{"formula": "substitutional H on an O site (H_O) in amorphous InGaZnO₄ quenched at 3 K/ps", "case": "H attached to both Zn (1.74 Å) and In (1.85 Å), 2.42 Å from the closest O, charge state q = -1", "xc": "r2SCAN", "remark": "a learned potential made the glass; this method's wavenumbers just missed their lab check", "highest-frequency H vibrational mode (harmonic) [cm^-1]": 1431, "H Bader charge [e]": -0.43}